Calculated properties

With BEEF-vdW, we obtain for BaNiRuGe2 in I-4m2 a DOS within ~0.2 eV of EF of 0.335 states/eV per atom.

With DFT (r2SCAN), we obtain for a 2D sheet of orthorhombic WVS4 in No. 51 (1 layer) a DOS within ~0.2 eV of EF of 0.442 states/eV per atom.

With DFT-PBEsol, we obtain for a (001)-oriented film of Ta4Au (about 11 Å thick ({110} on the underlying cubic axes), with V for the outermost Ta) a DOS within ~0.2 eV of EF of 1.431 states/eV per atom.

Calculations on the (010) surface of Y3RhNi in P21/m (5.9 Å film) with DFT (LDA) yield a DOS within ~0.2 eV of EF of 0.801 states/eV per atom.